First-principles data

According to r2SCAN+rVV10, HCOOH on clean hexagonal La2O3(0001) (molecularly adsorbed at 0.83 per nm²) (remark: at best metastable, as a reacted form is lower in r2SCAN+rVV10; a bond of the surface opens) has a min. d(O–La), adsorbate O to surface La of 2.48 angstrom, a min. d(C–O), adsorbate C to surface O of 1.34 angstrom, a largest Δd(C-O) on adsorption of 0.237 angstrom, a largest Δd(O-H) on adsorption of -0.008 angstrom and a largest Δd(C-H) on adsorption of 0.006 angstrom.